Calculated properties

Within r²SCAN, Co4B3 (C2/c) is found to have a density of states within about 0.4 eV of the Fermi energy of 0.638 states/eV per atom, a spin polarization near the Fermi level of -43.39 % and a max. atomic spin moment ms of 1.128 μ_B.
Within HLE17, Ti₆Ir₅ (Cmmm) is found to have a density of states within about 0.4 eV of the Fermi energy of 1.144 states/eV per atom.
Within GGA-PBEsol, Ni3Fe (P4/mmm) is found to have a density of states within about 0.4 eV of the Fermi energy of 1.248 states/eV per atom, a spin polarization near the Fermi level of -45.57 % and a max. atomic spin moment ms of 2.576 μ_B. When Ni3Fe (Pm-3m) is measured, the ordered moment is 3 μB (for Fe, ordered alloy, approximate value, neutron scattering).
Within r2SCAN+rVV10, FeCo4Ni3B4 (Amm2) is found to have a density of states within about 0.4 eV of the Fermi energy of 0.625 states/eV per atom, a spin polarization near the Fermi level of -52.08 % and a max. atomic spin moment ms of 2.715 μ_B.